Within HSE06 hybrid DFT, the Nb-Cl pair (Nb(Zr)–Cl(O)) in monoclinic zirconia (charge +1, spin 1/2, on the O site with 3 Zr at a mean 2.09 Å, about C1 symmetry, nucleus: Zr with 7 O at 2.04 to 2.26 Å, 3.35 Å from the atom with the most spin) (remark: hardly checked against measurements for such a metal; the isotropic part is numerically unsure by about 3 MHz; the isotropic part lacks core polarization) is found to have a principal ⁹¹Zr hyperfine value (smallest in size) of -10.7 MHz, a principal ⁹¹Zr hyperfine value (middle in size) of -12.1 MHz and a principal ⁹¹Zr hyperfine value (largest in size) of -12.9 MHz.

Within HSE06 hybrid DFT, the Y-Y pair (Y(Zr)–Y(Zr)) in HfZrO4 (HZO) in Pc, #7 (polar orthorhombic phase, Hf and Zr in alternate (001) planes, charge -1, spin 1/2, about C1 symmetry, nucleus: Zr with 7 O at 1.98 to 2.27 Å, 3.09 Å from the atom with the most spin) (remark: this charge is never the stable one; the isotropic part is numerically unsure by about 3 MHz; the isotropic part lacks core polarization) is found to have a principal ⁹¹Zr hyperfine value (smallest in size) of 2.30 MHz, a principal ⁹¹Zr hyperfine value (middle in size) of 2.91 MHz and a principal ⁹¹Zr hyperfine value (largest in size) of 3.09 MHz.